Computed values

## transition structure of aqueous Nb-O bond scission by water in the NbO(OH)2-ONbO(OH)2 cluster representing Nb2O5, 3 further explicit waters, in pure water, hydrolysis; at this point: Nb-O breaks
ωB97M-V/SMD//B3LYP-D4 results
Nb-O Wiberg bond order (bond to the leaving group): 0.04

## clean Si(111)-2×2 with adatoms, band of the Si-Si stretch of SiH bonded to two Cl and Si (mixed with the symmetric Si-Cl stretch of Cl bonded to Si; motion of the slab's own bonds; one mode per cell) at the reacting site after the step SiH2Cl2(g) → SiHCl2* + H* (at an adatom and the nearest rest atom (bare Si and bare Si)), 1.5 nm² cell
DFT-PBEsol results
remark: the product may have lower forms; less sure, as it couples to atoms that were held
harmonic vibrational wavenumber ν̃: 436 cm^-1

## reconstructed clean C54-TiSi2(001) after adsorption of 11.5 S per nm², surface area of 1.57 nm² per cell
r²SCAN+rVV10 results
remark: a rebuilt layer, which a real surface needn't reach; from a provisional projection
mean S-Ti ICOHP for added sulfur bonded to 4 Ti: -2.34 eV
average S–Ti ICOBI of added S atoms coordinated to 4 Ti: 0.43

## non-crystalline Ga2O3, O atom (neighbours Ga at 1.81 Å (which has 4 O), Ga at 1.83 Å (4 O)), undefected host, quenched structure no. 5, broadening width 1 eV, energies corrected to reproduce the experimental peak in ZnO
LAK with a full core hole on r²SCAN geometries results
remark: such values missed their lab check; a learned potential made the glass
O K-edge onset energy (σ = 0.25 Mb): 532.46 eV
centre of gravity of the oxygen K-edge X-ray absorption spectrum over 528–548 eV: 538.44 eV
photon energy of the 1st of 3 absorption maxima at the oxygen K edge: 534.4 eV
energy of the 2nd of 3 maxima in the oxygen K-edge X-ray absorption spectrum: 540.0 eV
energy position of peak 3 of 3 in the O K-edge absorption spectrum: 546.4 eV

## a-GaZnO (Ga:Zn = 2:1), O atom (bonded to 2 Ga and 1 Zn; 3.28 Å from the defect) at an O vacancy holding two H (charge 0; as two H on metals; the missing O was bonded to 2 Ga and 1 Zn; nearest metals Ga at 1.7 Å, Zn at 1.8 Å, Ga at 2.1 Å, Ga at 3.0 Å and Ga at 3.3 Å)
LAK on r²SCAN geometries results
remark: such values missed their lab check; a learned potential made the glass
¹⁷O quadrupole coupling C_Q (eQV_zz/h): -4.09 MHz

## hydroxyl-covered hexagonal La2O3(0001) bearing 10.0 OH groups per square nanometer, C atom (in C3H8AlO2; bonded to H, O and 2 C) of the adsorbed product of the step O-AlMe(OiPr)* + H2O → O-Al(OH)(OiPr)* + CH4 (earlier: AlMe2(OiPr) monomer binds at O-H and loses Me as CH4), coverage 0.83 × 10¹⁴ cm⁻²
r²SCAN ΔSCF on r²SCAN+rVV10 geometries results
remark: not checked against measurements; one of several forms of this termination; the surface is metastable, as it has a lower form; the product may have lower forms; a little less sure, as it converged slowly
ΔE_B(C 1s) relative to C bound to H, O and 2 C in the free Me2Al(OiPr) molecule: -1.43 eV
final-state shift ΔE_f of the C 1s level relative to C bonded to H, O and 2 C in gaseous Me2Al(O-i-Pr): -0.96 eV

## 4H-carborundum, Ga_Si-Be_Si complex, 4H polytype, charge 0, spin 1/2, on the hexagonal site of Si and the hexagonal site of Si, about C1 symmetry, nucleus: Si with 4 C at 1.86 to 1.90 Å, 1.86 Å from the atom with the most spin
DD-PBE0 on HSE06 geometries results
remark: not fully relaxed; probably depends on the cell's size
spin-up minus spin-down electron count in the atom's Voronoi cell: 0.000 electrons

## amorphous InGaZnO_x (In/Ga/Zn molar ratio 1/3/6), O atom (bonded to 2 Ga and 1 Zn; 2.89 Å from the defect) at an O vacancy holding one H (charge -1; as H on metal; the missing O was bonded to 2 Ga and 2 Zn; nearest metals Zn at 1.8 Å, Zn at 2.2 Å, Ga at 2.7 Å, Ga at 3.1 Å and Ga at 3.4 Å)
LAK on r²SCAN geometries results
remark: such values missed their lab check; a learned potential made the glass; it may ionize in a larger cell; metals trap two of the electrons, and in HSE06 such forms are almost never as stable as charge +1
¹⁷O quadrupole coupling C_Q (eQV_zz/h): 4.75 MHz

## SiH3CH3* → CH3* + SiH3* on PF3-precovered (2.6 nm⁻²) Ni/Si-terminated NiSi(111), in-plane cell area 1.16 nm²
RPBE//rev-vdW-DF2 results
reverse barrier referenced to the products adsorbed separately: 2.89 eV
E_a,app (from the gas-phase reactant): 2.20 eV

## trimolybdenum silicide (Pm-3n, no. 223), rhenium interstitial migration
optB86b-vdW on r²SCAN geometries results
remark: not checked against measurements
migration barrier in all three dimensions: 1.56 eV
highest saddle-point energy along the Re diffusion path relative to bulk Re: 8.51 eV
energy of the true interstitial relative to the lowest-energy configuration, in which it occupies a host site: 0.45 eV
activation energy for migration as a true interstitial, with no stop on a host atom's site: 1.11 eV

## zinc-blende boron nitride, Va_N-Be_B complex, global-minimum configuration found for each charge state
DFT-r2SCAN results
remark: not checked against measurements
lowest eigenvalue of the elastic dipole tensor in charge state 0 (positive for lattice expansion): -2.0 eV
P_2 (q = 0), elastic dipole tensor eigenvalue with P_1 ≤ P_2 ≤ P_3 (positive for expansion): 2.8 eV
elastic dipole tensor, max. principal value (q = 0, > 0 for expansion): 2.8 eV

## the reaction Cu(dmap)* + H* → Cu* + Hdmap* on Al/Cu-terminated θ-CuAl2(101), Hdmap: 1-dimethylamino-2-propanol, dmap: 1-dimethylamino-2-propoxide
harmonic transition-state theory on optB88-vdW//rev-vdW-DF2 results
remark: the same calculation in rev-vdW-DF2 missed its lab check on barriers; the surface itself rearranges; only an estimate, as no saddle converged
log10 of the forward reaction rate per site in s⁻¹ at unit coverages and 200 °C: -1.5
log10 of the forward reaction rate per site in s⁻¹ at unit coverages and 300 °C: 1.2
log10 of the forward reaction rate per site in s⁻¹ at unit coverages and 400 °C: 3.1
base-10 logarithm of the per-site reverse rate constant in s⁻¹ at 300 °C and unit coverages: 9.0

## α-Al2O3 (R-3c), Y on Al's site next to Zn on Al's site, charge 0, spin 1/2, about C1 symmetry, nucleus: Y with 8 O at 2.07 to 3.04 Å, part of the defect, 4.19 Å from the atom with the most spin
PBEsol on HSE06 geometries results
remark: the isotropic part lacks core polarization
A_iso(⁸⁹Y): -5.00 MHz
⁸⁹Y dipolar hyperfine coupling constant T (A∥ = A_iso + 2T): -3.43 MHz

## the aqueous cleavage of the Ge-O bond of Ge(OH)F2-OSiH3 (a cluster model of SiGe's oxide) by H2O2 (keeping its O-O bond), 3 further explicit waters, etchant at 1 mol/L, associative path
PBE0-D3(BJ)/SMD//B3LYP-D4 results
remark: this method missed its lab check
Gibbs free energy of the fourth intermediate (adduct) relative to the separated reactants at 25 °C: 25.1 kJ/mol
G(TS5, Ge–O cleavage) − G(separated reactants) at 25 °C: 37.0 kJ/mol
ΔG of the product complex vs. separated reactants (25 °C): 18.7 kJ/mol

## aqueous-phase deprotonation [Bi(HSO4)(H2O)7]²⁺ → [Bi(SO4)(H2O)6]⁺ + H⁺ + H2O, ligand, in any protonation state: sulfate
r²SCAN-D4/SMD//B3LYP-D4 with 12 explicit outer waters results
remark: the same calculation in ωB97M-V/SMD missed its lab check; the method's mean absolute error on like measurements is 2.6 log units
ionisation constant pKa at 25 °C: -5.8

## (Ba, W) co-doped monoclinic Hf0.5Zr0.5O2 (P21/c) with 6.25% Ba and 6.25% W on the cation sites, stress-free, Hf14Zr14Ba2W2O64 SQS supercell, one configuration
DFT-PBEsol results
remark: not checked against measurements
average high-frequency dielectric constant ε_∞: 5.19